Task: estimate the r²SCAN+rVV10 result for the reaction Ga(CH3)2* → GaCH3* + CH3* (decomposition of an adsorbed fragment; the group's CH3 moves to a surface Ge atom that is three or more bonds from its site, and its Ga atom bonds to a surface Ge atom that is bonded to its site) at neighbouring atoms of two dimers in one row (Ge-Ga(CH3)2 and Ge-CH3) on otherwise uncovered germanium (001) surface with 2×1 periodicity (surface supercell of 2.56 nm²) (remark: the surface rearranged as it relaxed).
Answer: C-Ge distance at the transition state (a bond that the reaction forms) 2.40 Å, Ga-Ge distance at the transition state (a bond that the reaction forms) 2.41 Å, Ga-C distance at the transition state (a bond that the reaction breaks) 2.19 Å and lower bound on the transition state's imaginary frequency 399 cm-1